Computed values

[DFT (r2SCAN)] Mn₂PdH (manganese palladium hydride) in No. 119: spin polarisation P of the electric current = 32 %, minimum plasma energy ħω_p over all directions = 4.31 eV, maximum plasma frequency over all directions = 4.63 eV, product of bulk resistivity and electron mean free path = 14.5 10⁻¹⁶ Ω m², best-axis resistivity scaling figure of merit ρ_0 × λ = 12.2 10⁻¹⁶ Ω m², resistivity × electron MFP, worst axis = 16.0 10⁻¹⁶ Ω m²
[DFT (r2SCAN)] MnOsAs in P-62m: spin polarisation P of the electric current = -55 %, minimum plasma energy ħω_p over all directions = 2.30 eV, maximum plasma frequency over all directions = 4.33 eV, product of bulk resistivity and electron mean free path = 24.4 10⁻¹⁶ Ω m², best-axis resistivity scaling figure of merit ρ_0 × λ = 14.0 10⁻¹⁶ Ω m², resistivity × electron MFP, worst axis = 38.9 10⁻¹⁶ Ω m²
[DFT (r2SCAN)] Mn₂RhH (manganese rhodium hydride) in No. 119: spin polarisation P of the electric current = 0.0 %, minimum plasma energy ħω_p over all directions = 1.40 eV, maximum plasma frequency over all directions = 3.01 eV, product of bulk resistivity and electron mean free path = 26.1 10⁻¹⁶ Ω m², best-axis resistivity scaling figure of merit ρ_0 × λ = 19.6 10⁻¹⁶ Ω m², resistivity × electron MFP, worst axis = 77.2 10⁻¹⁶ Ω m²
[DFT (r2SCAN)] TiCo2Ir in P4/mmm: spin polarisation P of the electric current = -56 %, minimum plasma energy ħω_p over all directions = 4.05 eV, maximum plasma frequency over all directions = 5.11 eV, product of bulk resistivity and electron mean free path = 10.8 10⁻¹⁶ Ω m², best-axis resistivity scaling figure of merit ρ_0 × λ = 7.4 10⁻¹⁶ Ω m², resistivity × electron MFP, worst axis = 14.1 10⁻¹⁶ Ω m²